DFT results

ZrIr2In(1 0 0) surface [I4/mmm], 6.4 Å film by HSE06 -> calculated band-gap energy 0.00 eV
IrNi3B2, slab model of the (100) surface, about 11 Å thick ({111} on the underlying cubic axes), with Rh for the outermost Ir by HSE06 -> calculated band-gap energy 0.00 eV
CeOBiS2 [P4/nmm] by HSE06 -> calculated band-gap energy 0.00 eV
TiNbO4(1 1 0) surface [I41md], 9.4 Å film by HISS -> calculated band-gap energy 1.33 eV